formula	symmetry	functional	unit-cell parameter a [Å]	c-axis length [Å]	measured
CuSiO3·H2O	R-3, #148	HSE06+D3	14.516	7.712	a = 14.61, c = 7.8 Å (dioptase (phenacite type))